DFT results

zinc germanium phosphide [No. 115], point defect V_Ge^0, 32-atom cell, from the pure elements by DFT-LDA (remark: doubtful: it includes the strain energy of another functional's geometry) -> defect formation energy 4.1 eV
Ta2O5 [Cmmm], neutral O vacancy (site 2 of 3), under -1% of biaxial strain in the (001) plane, 28-atom cell, Ta-rich by DFT (PBEsol) -> defect formation energy 1.8 eV
Pt5Ga3 [No. 65], point defect Zn_Ga (next to 2 Ga and 10 Pt), 1 in 12 by vdW-DF-cx (remark: doubtful: it includes the strain energy of another functional's geometry) -> substitution energy -0.3 eV
ordered Sn0.2Si0.3Ge0.5 [No. 8], point defect Ga_Sn (site 1 of 2), 1 in 6 by PET-OMat-S (machine-learned potential) -> substitution energy -0.2 eV
PbSnSTe [R3m], (11-20) surface, 8.8 Å film by HSE06@PBE -> computed smallest direct gap 1.557 eV
Ni3Al4 [No. 12] by DFT (PBEsol) -> volume 14 Å³/atom
willemite-II silicon nitride, point defect H_i^0, 28-atom cell, N-rich by DFT (PBE) (remark: doubtful: it includes the strain energy of another functional's geometry) -> defect formation energy 3.3 eV
InGaSeTe [No. 156] by DFT-LDA (remark: without LO-TO splitting) -> top optical phonon 259 cm-1